Simulation summary

We ran r²SCAN+rVV10 on a neutral P atom on As's site in clean AlAs (110) facet (1.36 nm² slab cell) and found that its Bader charge of P in the top atomic layer is -2.06 e, its Bader atomic charge of P in layer 2 is -2.22 e, its third-layer P Bader charge is -2.21 e, its QTAIM charge of the P atom in the fourth atomic layer is -2.21 e and its net atomic charge of P from Bader analysis, sixth layer is -2.21 e.
We ran r2SCAN meta-GGA on P_{O} in tetragonal rutile SnO2 and found that its net atomic charge of P from Bader analysis, defect charge state +7 is 3.87 e.
We ran r²SCAN+rVV10 on P_{Se} in ordered GeSe0.25S0.75 (P-1, #2) (ordered phase of the alloy) and found that its net atomic charge of P from Bader analysis, defect charge state 0 is -0.70 e and its net atomic charge of P from Bader analysis, defect charge state -1 is -0.81 e.